Simulation summary

Within r2SCAN, polar orthorhombic (Pca21) ZrO2 with Mg on 6.25% of the cation sites and W on 6.25% of the cation sites (at zero stress, one Zr28Mg2W2O64 SQS realization, spatially uniform switching, roles of polar and spacer layers exchanged) (remark: not checked against measurements) is found to have an energy of the polarization-reversed state with respect to the starting state, for a fixed dopant arrangement of 4.7 meV per formula unit and a Ps along c (ΔP/2) of 49.2 μC/cm2.
polar orthorhombic (Pca21) HfO2 with Ca on 3.12% of the cation sites and Nb on 6.25% of the cation sites (at zero stress, one Hf29Nb2CaO64 SQS realization, spatially uniform switching, roles of polar and spacer layers exchanged) was studied in r2SCAN+rVV10 (remark: not checked against measurements), where its energy of the polarization-reversed state with respect to the starting state, for a fixed dopant arrangement equals -0.6 meV per formula unit and its Ps along c (ΔP/2) equals 54.5 μC/cm2.
Within r2SCAN, polar orthorhombic (Pca21) Hf0.5Zr0.5O2 with Mg on 6.25% of the cation sites and Ta on 12.5% of the cation sites (at zero stress, one Hf13Zr13Ta4Mg2O64 SQS realization, spatially uniform switching, roles of polar and spacer layers exchanged) (remark: not checked against measurements) is found to have an energy of the polarization-reversed state with respect to the starting state, for a fixed dopant arrangement of 0.6 meV per formula unit and a Ps along c (ΔP/2) of 50.2 μC/cm2.
Within LDA, polar orthorhombic (Pca21) ZrO2 with Sr on 3.12% of the cation sites and Ta on 6.25% of the cation sites (zero stress, single Zr29Ta2SrO64 SQS, homogeneous polarization switching via the tetragonal phase) (remark: not checked against measurements) is found to have an energy of the polarization-reversed state with respect to the starting state, for a fixed dopant arrangement of -4.7 meV per formula unit and a Ps along c (ΔP/2) of 56.5 μC/cm2.
Be-substituted wurtzite ZnO (25% cation-site substitution) (-3% biaxially strained (0001) film, disorder represented by a single Zn36Be12O48 SQS, concerted polarization flip through the flat-layered hexagonal structure) was studied in LDA (remark: not checked against measurements), where its energy of the polarization-reversed state with respect to the starting state, for a fixed dopant arrangement equals -3.7 meV per formula unit and its Ps along c (ΔP/2) equals 108.5 μC/cm2.
Sc-substituted polar orthorhombic Hf0.75Zr0.25O2 with Sc on 6.25% of cation sites and 1.56% of the O sites vacant to compensate it (at zero stress, one Hf23Zr7Sc2O63 SQS realization, spatially uniform switching, roles of polar and spacer layers exchanged) was studied in LDA (remark: not checked against measurements), where its energy of the polarization-reversed state with respect to the starting state, for a fixed dopant arrangement equals 15.3 meV per formula unit and its Ps along c (ΔP/2) equals 52.7 μC/cm2.
polar orthorhombic (Pca21) Hf0.5Zr0.5O2 with Ge on 6.25% of the cation sites and Ce on 6.25% of the cation sites (at zero stress, one Hf14Zr14Ge2Ce2O64 SQS realization, spatially uniform switching, roles of polar and spacer layers exchanged) was studied in PBEsol (remark: not checked against measurements), where its energy of the polarization-reversed state with respect to the starting state, for a fixed dopant arrangement equals -7.7 meV per formula unit and its Ps along c (ΔP/2) equals 43.2 μC/cm2.
polar orthorhombic (Pca21) HfO2 with Y on 6.25% of the cation sites and Nb on 6.25% of the cation sites (film orientation (001), biaxial strain 0%, one Hf28Y2Nb2O64 SQS, switching path: uniform, polar ↔ spacer layer swap) was studied in r2SCAN (remark: not checked against measurements), where its energy of the polarization-reversed state with respect to the starting state, for a fixed dopant arrangement equals -1.5 meV per formula unit and its Ps along c (ΔP/2) equals 51.5 μC/cm2.
Within r2SCAN+rVV10, polar orthorhombic (Pca21) Hf0.5Zr0.5O2 with Se on 6.25% of the anion sites (zero stress, single Hf16Zr16O60Se4 SQS, homogeneous polarization switching via the tetragonal phase) (remark: not checked against measurements; the tetragonal structure is no minimum here, so the path may pass by others) is found to have an energy of the polarization-reversed state with respect to the starting state, for a fixed dopant arrangement of 8.0 meV per formula unit and a Ps along c (ΔP/2) of 64.9 μC/cm2.
Within PBEsol, polar orthorhombic (Pca21) Hf0.5Zr0.5O2 with Ba on 6.25% of the cation sites and Nb on 12.5% of the cation sites (at zero stress, one Hf13Zr13Nb4Ba2O64 SQS realization, spatially uniform switching, roles of polar and spacer layers exchanged) (remark: not checked against measurements) is found to have an energy of the polarization-reversed state with respect to the starting state, for a fixed dopant arrangement of -5.6 meV per formula unit and a Ps along c (ΔP/2) of 49.7 μC/cm2.
Ba-substituted polar orthorhombic Hf0.5Zr0.5O2 with Ba on 3.12% of cation sites and 1.56% of the O sites vacant to compensate it (film orientation (001), biaxial strain +2%, one Zr16Hf15BaO63 SQS, switching path: uniform, polar ↔ spacer layer swap) was studied in LDA (remark: not checked against measurements), where its energy of the polarization-reversed state with respect to the starting state, for a fixed dopant arrangement equals 19.9 meV per formula unit and its Ps along c (ΔP/2) equals 45.9 μC/cm2.
polar orthorhombic (Pca21) ZrO2 with Sc on 6.25% of the cation sites and H on 3.12% of the anion sites (at zero stress, one Zr30Sc2O62H2 SQS realization, spatially uniform switching, roles of polar and spacer layers exchanged) was studied in LDA (remark: not checked against measurements), where its energy of the polarization-reversed state with respect to the starting state, for a fixed dopant arrangement equals 20.7 meV per formula unit and its Ps along c (ΔP/2) equals 54.9 μC/cm2.
polar orthorhombic (Pca21) HfO2 with Sr on 3.12% of the cation sites, compensating vacancies on 1.56% of the O sites and uncompensated vacancies on 3.12% of the O sites (stress-free, one quasi-random Hf31SrO61 cell, uniform polarization reversal through the tetragonal structure) was studied in r2SCAN (remark: not checked against measurements), where its energy of the polarization-reversed state with respect to the starting state, for a fixed dopant arrangement equals 40.5 meV per formula unit and its Ps along c (ΔP/2) equals 46.7 μC/cm2.
Within LDA, polar orthorhombic (Pca21) Hf0.5Zr0.5O2 with Y on 3.12% of the cation sites and F on 1.56% of the anion sites (stress-free, one quasi-random Zr16Hf15YO63F cell, uniform polarization reversal with the polar and spacer layers swapping roles) (remark: not checked against measurements) is found to have an energy of the polarization-reversed state with respect to the starting state, for a fixed dopant arrangement of 16.8 meV per formula unit and a Ps along c (ΔP/2) of 55.1 μC/cm2.
Within r2SCAN+rVV10, wurtzite AlN with Sb on 8.33% of the cation sites (stress-free, one quasi-random Al44Sb4N48 cell, uniform polarization reversal through the layered hexagonal structure) (remark: not checked against measurements; an electronic state is unsure) is found to have an energy of the polarization-reversed state with respect to the starting state, for a fixed dopant arrangement of 3.0 meV per formula unit.